First-principles data

With one-shot HSE06 on r²SCAN+rVV10 orbitals and geometries, we obtain for a freestanding (101)-oriented tetragonal Hf0.5Zr0.5O2 (P42/nmc) thin film with a thickness of 6 cation layers (indexed on a 3.6 × 3.6 × 5.2 Å cell, Hf and Zr in alternate planes, 1×2 cell, bare, doped with 1 Si for Hf per 90 Å² cell, dopants in the second cation layer at the face with the lower vacuum level before doping) (remark: the same calculation in r2SCAN+rVV10 missed its lab check) a segregation energy relative to the film center (negative = favorable) of -0.154 eV per Si.